Computed values

## Sn2GaRh4Y in No. 166
r²SCAN results
absorption of a small sphere in water (400 to 700 nm): 17 μm²/μm³
absorption of a small sphere in water (700 to 1350 nm): 6.3 μm²/μm³

## Nb2Se in No. 12
r²SCAN results
elastic constant (C46): -4.9 GPa

## La2MnIr2 in Immm
r²SCAN results
states at the Fermi level per eV per atom of its element (La 5d): 0.79
states at the Fermi level per eV per atom of its element (La 4f): 0.073
states at the Fermi level per eV per atom of its element (Mn 3d): 0.47
states at the Fermi level per eV per atom of its element (Ir 5d): 0.26

## C14H16N2O6S2 in No. 14
r2SCAN+rVV10 results
quadrupole coupling size (S): 33.6 MHz
highest NQR line (S): 17.2 MHz

## Ga2Mg3Ba2 in No. 12
r²SCAN results
field gradient Vzz (Ba): 3.48 ×10²¹ V/m²
field gradient's asymmetry (Ba): 0.10
quadrupole coupling size (Ba): 19.9 MHz
highest NQR line (Ba): 9.95 MHz
field gradient Vzz (Ga): 5.21 ×10²¹ V/m²
field gradient's asymmetry (Ga): 0.11

## KSrTiF6 in Imma
r2SCAN+U shifted to the HSE06 gap results
onset of direct absorption at 1 per μm: 5.37 eV
theoretical onset above band gap: 2.11 eV
onset of direct absorption at 10 per μm: 7.89 eV
direct absorption at 589 nm: 0.00 per μm
efficiency of an ideal solar cell 0.5 μm thick by direct absorption: 0.2 %

## C4H8CuN2O6 in No. 14
r2SCAN+rVV10 results
hole density of states mass: 10 m_e
effective density of valence states at 300 K: 8.1e+20 per cm³
distance to the next valence band of its spin: 0.41 eV

## CrMgCs2S4 in No. 70
r2SCAN+rVV10 results
mean electron mass: 7.90 electron masses